First-principles data

formula & space group & case & functional & remark & result \\
\hline
tetragonal C₂CuK & P4₂/mmc & - & r2SCAN & - & in-plane electron effective mass m*ab 0.41 m_e; effective electron mass in the c direction 0.46 m_e \\
orthorhombic Cs₂H₄Zn & Pnma & - & r2SCAN & - & hole effective mass along the a axis 2.2 m_e; hole effective mass along the c axis 3.4 m_e; effective hole mass parallel to b 7.2 m_e \\
tetragonal AgRh₂Sc₃ & P4/mmm & - & r2SCAN & - & Bader volume averaged over Sc sites 10.8 Å^3; Bader volume averaged over Rh sites 24.2 Å^3; Bader volume averaged over Ag sites 25.4 Å^3 \\
CeCd3As3 & Cmcm & - & r²SCAN+rVV10 & - & per-atom electron population of the occupied Ce(5d) states 2.0; per-atom electron population of the occupied Ce(4f) states 1.3; occupied Ce 4f band center relative to the valence band maximum -0.19 eV; per-atom electron population of the occupied Cd(4d) states 10; occupied Cd 4d band center relative to the valence band maximum -8.98 eV; per-atom electron population of the occupied As(4s) states 1.7 \\
orthorhombic GaLa₆Zn₂ & Fmmm & - & r2SCAN & - & mean Bader effective charge QB of La 0.68 e; mean Bader effective charge QB of Zn -1.28 e; mean Bader effective charge QB of Ga -1.54 e \\
monoclinic BaN₃Re & C2/c & - & r²SCAN shifted to the HSE06 gap & - & E_onset (direct absorption, α = 1/μm) 2.92 eV; calculated E_onset − Eg 0.14 eV; E_onset (direct absorption, α = 10/μm) 3.02 eV; α_dir(589 nm) 0.00 per μm; ideal solar cell efficiency η (thickness L = 0.5 μm, direct absorption) 5.2 % \\
Y2IrPtAl4 & Amm2 & - & r2SCAN & - & elastic tensor component C44 39.7 GPa; elastic tensor component C55 60.4 GPa; elastic tensor component C66 93.9 GPa \\
cubic Fe₇Ge₆Hf₄ & Im3̄m & - & r2SCAN & - & per-atom electron population of the occupied Hf(5d) states 3.2; Hf 5d-band center vs. EF (occupied states) -2.64 eV; per-atom electron population of the occupied Fe(3d) states 6.8; Fe 3d-band center vs. EF (occupied states) -2.13 eV; per-atom electron population of the occupied Ge(4s) states 1.4; Ge 4s-band center vs. EF (occupied states) -9.33 eV \\
trigonal AlO₆TeY & P3̄1c & - & HSE06 & - & calculated band-gap energy 5.64 eV \\
monoclinic As₂O₈Th₂ & Cm & - & r2SCAN & - & a-axis electron effective mass 2.4 m_e; effective mass of electrons along the crystallographic b axis 3.4 m_e; me* (⊥ ab) 3.8 m_e \\
trigonal MgO₈RbS₂ & P3̄ & - & r2SCAN & - & nearest-neighbour bond length d(S–O) 1.47 Å; nearest-neighbour bond length d(Mg–O) 2.04 Å; nearest-neighbour bond length d(Rb–O) 3.05 Å \\
orthorhombic CeNb₂O₇Rb₂ & Cmcm & - & r²SCAN+U & - & electric field gradient Vzz at Rb 2.63 ×10²¹ V/m²; ηQ(Rb) 0.19; Rb quadrupolar coupling magnitude 8.49 MHz; highest Rb NQR frequency 4.27 MHz; electric field gradient Vzz at Nb -4.42 ×10²¹ V/m²; ηQ(Nb) 0.24 \\
tetragonal FeIr₃Si₄Zr₂ & P4̄m2 & - & r2SCAN & - & per-atom electron population of the occupied Si(3p) states 2.9; Si 3p-band center vs. EF (occupied states) -4.36 eV \\
orthorhombic Au₂CaEuIn₄ & Amm2 & - & r2SCAN & - & plasma energy ħω_p 3.38 eV; √⟨v_F²⟩ 5.44 ×10⁵ m/s; ρ·λ 24.8 ×10⁻¹⁶ Ω m²; minimum plasma frequency 3.16 eV; Drude plasma energy (maximum over directions) 3.78 eV; ρλ product along the best axis 21.0 ×10⁻¹⁶ Ω m² \\
rhombohedral Ti₄V₉ & R3̄m & - & r2SCAN & - & formation energy from the elements 0.11 eV per atom \\
monoclinic BaMnO₈S₂ & C2/m & - & r²SCAN+U shifted to the HSE06 gap & - & E_onset (direct absorption, α = 1/μm) 6.74 eV; calculated E_onset − Eg 0.83 eV; E_onset (direct absorption, α = 10/μm) 7.95 eV; α_dir(589 nm) 0.00 per μm; ideal solar cell efficiency η (thickness L = 0.5 μm, direct absorption) 0.0 % \\
tetragonal B₄Ru₄Sr & P4₂/n & 99Ru Mössbauer spectroscopy & r2SCAN & - & δ(Ru) relative to metallic Ru -0.14 mm/s; quadrupolar coupling constant at the Ru nucleus 0.74 mm/s; electric field gradient Vzz at Ru 9.56 ×10²¹ V/m²; ηQ(Ru) 0.44 \\
monoclinic C₂H₃CdCl₂N₃S & P2₁/c & - & r²SCAN+rVV10 & - & CBM effective mass 19.00 m_e \\
tetragonal Ba₂O₅Ru & I4mm & - & r2SCAN & - & in-plane electron effective mass m*ab 4.2 m_e; effective electron mass in the c direction 9.2 m_e \\
triclinic Ta₄Ti₂W & P1̄ & - & r2SCAN & - & hyperbolic bandwidth 0.00 eV; mean interband ε″ (800–2500 nm) 55 \\
K2MoCl6 & C2/m & - & r²SCAN+U+rVV10 & - & average on-site plus induced spin moment μs per Mo 2 μB \\
tetragonal Ba₂FO₃Sc & P4/nmm & - & r2SCAN & - & elastic tensor component C11 163 GPa; elastic tensor component C12 66.1 GPa; elastic tensor component C13 59.8 GPa; elastic tensor component C33 134 GPa; elastic tensor component C44 32.6 GPa; elastic tensor component C66 66.7 GPa \\
monoclinic Cl₉Cr₂PbRb₃ & C2 & - & r²SCAN+U+rVV10 & - & nearest-neighbour bond length d(Cr–Cl) 2.37 Å; nearest-neighbour bond length d(Pb–Cl) 2.74 Å; nearest-neighbour bond length d(Rb–Cl) 3.28 Å \\
monoclinic CaGe₃Se₄ & Pm & - & r2SCAN & - & modulus of rigidity (G) 19.8 GPa; E 50.3 GPa; Poisson's ratio σ 0.27; crystal density 4.81 g cm⁻³; bulk modulus B 35.2 GPa; elastic anisotropy (universal index) 3.3 \\
triclinic C₁₆H₂₀Gd₂O₂₀S₂ & P1̄ & - & r²SCAN+rVV10 & - & magnetic polarization J 0.28 T \\
orthorhombic CaIn₄LaPd₂ & Amm2 & - & r2SCAN & - & ε2^inter(0.5 eV) 69; ε2^inter(0.75 eV) 45; ε2^inter(1 eV) 28; ε2^inter(1.25 eV) 24; ε2^inter(1.5 eV) 23; ε2^inter(2 eV) 19 \\
rhombohedral N₈Na₄Nb₃Ta & R3̄m & - & r2SCAN & - & effective hole mass parallel to the ab plane 0.28 m_e; hole effective mass along the c axis 16 m_e \\
orthorhombic AlRu₂Sc₂ & Immm & - & r2SCAN & metallic, and in good metals electrons carry most of the heat & K/G 3.82; compressional wave velocity 5.45 km/s; transverse sound velocity 2.40 km/s; mean sound velocity vm 2.71 km/s; Debye temperature θD 310 K; minimum lattice thermal conductivity 0.84 W/mK \\
tetragonal Ba₂Ga₃PdZn₄ & P4̄m2 & - & r2SCAN & - & Pd quadrupolar coupling magnitude 123 MHz; highest Pd NQR frequency 36.9 MHz \\
monoclinic InLi₃O₈P₂ & C2/m & - & r²SCAN shifted to the HSE06 gap & - & E_onset (direct absorption, α = 1/μm) 6.54 eV; calculated E_onset − Eg 0.96 eV; E_onset (direct absorption, α = 10/μm) 7.37 eV; α_dir(589 nm) 0.00 per μm; ideal solar cell efficiency η (thickness L = 0.5 μm, direct absorption) 0.0 % \\
Zr3Rh2Au & P4/mmm & - & r2SCAN & - & Bader volume averaged over Zr sites 14.0 Å^3; Bader volume averaged over Rh sites 21.8 Å^3; Bader volume averaged over Au sites 24.8 Å^3 \\
cubic Fe₂GaIr & F4̄3m & - & r2SCAN & - & ε2^inter(3 eV) 20; ε2^inter(5 eV) 9.0 \\